With transition-state theory on HSE06-D3(BJ)//r2SCAN+rVV10 with a ωB97M-V cluster correction, we obtain for the reaction H* + H* → H2(g) (recombinative desorption) at facing atoms of two dimer rows (Ge-H and Ge-H) on H-terminated Si(001)-(2×1) (2.36 nm² supercell) (remark: r2SCAN+rVV10 missed its lab check on barriers; the path was followed in a higher electronic state) a log10 k (k in s⁻¹) at 400 °C of -5.8, a log10 k (k in s⁻¹) at 600 °C of -1.4, a log10 k (k in s⁻¹) at 800 °C of 1.4 and a log10 k (k in s⁻¹) at 1000 °C of 3.3.
With transition-state theory on HSE06-D3(BJ)//r2SCAN+rVV10, we obtain for the reaction Si-H* + BCl3 → Si-BCl2* + HCl (ligand exchange on a hydrogen-ended surface) on H-passivated Si(111) with a single H on every outermost Si atom (cell area 1.15 nm²) (remark: not checked against measurements) a log10 of the first-order rate constant in s⁻¹ for barrier crossing from the adsorbed state at 300 °C of -1.1 and a log10 of the first-order rate constant in s⁻¹ for barrier crossing from the adsorbed state at 400 °C of 0.9.
Calculations on the reaction C3H8(g) → CH(CH3)2* + H* (dissociative adsorption; CH(CH3)2 goes to the Si atom and H to the C atom) at two bonded surface atoms (bare Si and bare C) on 4H-SiC(11-20) that is otherwise covered with H (1.07 nm² supercell) with transition-state theory on ωB97M-V//r2SCAN+rVV10 (remark: r2SCAN+rVV10 missed its lab check on barriers; a lower path may exist) yield a log₁₀ of the first-order rate constant for reaction from the adsorbed state, in s⁻¹, at 1100 °C of 8.0, a log₁₀ of the first-order rate constant for reaction from the adsorbed state, in s⁻¹, at 1350 °C of 8.8 and a log₁₀ of the first-order rate constant for reaction from the adsorbed state, in s⁻¹, at 1600 °C of 9.4.
With transition-state theory on HSE06-D3(BJ)//r2SCAN+rVV10, we obtain for the reaction Cl* + H* → HCl(g) (recombinative desorption) at neighbouring atoms of two dimers in one row (Ge-Cl and Ge-H) on otherwise clean Ge(001)-2×1, strained by −1.5% in its plane (2.48 nm² cell) (remark: r2SCAN+rVV10 missed its lab check on barriers; the products lie above the transition state) a log10 k (k in s⁻¹) at 300 °C of 1.6, a log10 k (k in s⁻¹) at 400 °C of 3.2 and a log10 k (k in s⁻¹) at 500 °C of 4.5.
With transition-state theory on rev-vdW-DF2//r2SCAN+rVV10, we obtain for the reaction N-Hf(NEtMe)3* + NH3 + NH3 → N-Hf(NH2)(NEtMe)2* + HNEtMe + NH3 (co-reactant's ligand exchange; following N-H* + Hf(NEtMe)4 → N-Hf(NEtMe)3* + HNEtMe; the grafted Hf is bonded to one NH and one NH2 of the surface) on β-Si3N4(0001) with 6.0 NH2 and 6.0 NH per nm² (1.50 nm² cell) (remark: r2SCAN+rVV10 missed its lab check on barriers; the products lie above the transition state) a log₁₀ of the first-order rate constant for reaction from the adsorbed state, in s⁻¹, at 100 °C of 1.9, a log₁₀ of the first-order rate constant for reaction from the adsorbed state, in s⁻¹, at 200 °C of 4.0, a log₁₀ of the first-order rate constant for reaction from the adsorbed state, in s⁻¹, at 300 °C of 5.3 and a log₁₀ of the first-order rate constant for reaction from the adsorbed state, in s⁻¹, at 400 °C of 6.3.
With transition-state theory on HSE06-D3(BJ)//r2SCAN+rVV10, we obtain for the reaction Mg(C5H5)2(g) → MgC5H5* + C5H5* (dissociative adsorption; MgC5H5 goes to the In atom and C5H5 to the P atom) at two top atoms that surface each other across a trough (bare In and bare P) on InP(110) clean surface (1.47 nm² supercell) (remark: r2SCAN+rVV10 missed its lab check on barriers; a lower path may exist) a log10 of the rate coefficient in s⁻¹ for the barrier crossing out of an intermediate at 400 °C of 1.8, a log10 of the rate coefficient in s⁻¹ for the barrier crossing out of an intermediate at 550 °C of 3.6 and a log10 of the rate coefficient in s⁻¹ for the barrier crossing out of an intermediate at 700 °C of 4.9.
With transition-state theory on r2SCAN+rVV10, we obtain for the reaction H* + H* → H2(g) (recombinative desorption) at two bonded surface atoms (Ga-H and N-H) on otherwise clean In0.25Ga0.75N(10-10) surface (1.39 nm² supercell) (remark: this method missed its lab check on barriers; one random arrangement of the alloy) a log10 k (k in s⁻¹) at 700 °C of 1.5, a log10 k (k in s⁻¹) at 900 °C of 3.6 and a log10 k (k in s⁻¹) at 1100 °C of 5.0.
Calculations on the etch step (*O)2Si(OH)2 + H2O(g) + NH3(g) → (*O)Si(OH)3 + *OH + NH3(g) (H2O breaking the Si-O back bond, with NH3 as the proton's relay) on α-quartz SiO2(0001) with 9.7 geminal silanols per nm² (1.44 nm² cell) with transition-state theory on rev-vdW-DF2//r2SCAN+rVV10 (remark: r2SCAN+rVV10 missed its lab check on barriers; the products lie above the transition state) yield a base-10 logarithm of the first-order rate constant in s⁻¹ for reaction of the adsorbed reactant at 25 °C of -10.9, a base-10 logarithm of the first-order rate constant in s⁻¹ for reaction of the adsorbed reactant at 250 °C of -1.4 and a base-10 logarithm of the first-order rate constant in s⁻¹ for reaction of the adsorbed reactant at 600 °C of 3.7.
Calculations on the reaction O-Hf(C5H5)(NMe2)2* + H2O → O-Hf(C5H5)(NMe2)(OH)* + HNMe2 (co-reactant's ligand exchange; following O-H* + HfCp(NMe2)3 → O-Hf(C5H5)(NMe2)2* + HNMe2; the grafted Hf is bonded to two O and one OH of the surface) on hydroxylated monoclinic HfO2(001) surface with a bridging OH density of 7.6 nm⁻² (1.06 nm² supercell) with transition-state theory on ωB97M-V//r2SCAN+rVV10 (remark: r2SCAN+rVV10 missed its lab check on barriers; a higher saddle may lie on the way; the barrier may be largely the molecule's release from another site) yield a log₁₀ of the first-order rate constant for reaction from the adsorbed state, in s⁻¹, at 400 °C of 6.1.
Calculations on the reaction O-GaCl2* + H2O → O-GaCl(OH)* + HCl (co-reactant's ligand exchange; following O-H* + GaCl3 → O-GaCl2* + HCl; the grafted Ga is bonded to one O and one OH of the surface) on amorphous InGaZnO4 with 6.9 OH per nm² (1.16 nm² cell) with transition-state theory on r2SCAN+rVV10 (remark: this method missed its lab check on barriers; one patch of a glass that a learned potential made; the barrier may be largely the molecule's release from another site; the products lie above the transition state) yield a log10 of the first-order rate constant in s⁻¹ for barrier crossing from the adsorbed state at 400 °C of 5.4.
With transition-state theory on HSE06-D3(BJ)//r2SCAN+rVV10, we obtain for the reaction Si2H6(g) → Si2H5* + H* (dissociative adsorption) at the two atoms of one dimer (bare Si and bare Si) on clean Si0.75Ge0.25(001)-(2×1) surface (2.41 nm² supercell) (remark: r2SCAN+rVV10 missed its lab check on barriers; one random arrangement of the alloy) a log₁₀ of the first-order rate constant for reaction from the adsorbed state, in s⁻¹, at 1000 °C of 10.6.
Calculations on the etch step *OH + *OH → *O + H2O(g) (H2O forming from OH and a neighbouring OH; once the site has reacted with 2 HF) on clean (110) facet of rutile-structured TiO2 (1.15 nm² supercell) with transition-state theory on r2SCAN+rVV10 (remark: not checked against measurements; sensitive to the slab's thickness; the initial surface may have a lower form; the products lie above the transition state) yield a log10 k for crossing the barrier at 25 °C (k in s⁻¹) of -8.9, a log10 k for crossing the barrier at 250 °C (k in s⁻¹) of 0.5 and a log10 k for crossing the barrier at 600 °C (k in s⁻¹) of 5.5.